Computed values

With LAK on r2SCAN geometries, we obtain for a Zn atom (bonded to 4 O; 2.84 Å from the defect) at interstitial H (charge -1; as a hydroxyl; nearest metals In at 2.5 Å, In at 2.5 Å, In at 2.8 Å, Zn at 2.8 Å and In at 3.0 Å) in a-InGaZnO4 obtained at a quenching rate of 270 K ps⁻¹ (remark: such values missed their lab check; a learned potential made the glass; metals trap two of the electrons, and in HSE06 such forms are almost never as stable as charge +1) a nuclear quadrupole coupling constant C_Q of ⁶⁷Zn of 26.0 MHz.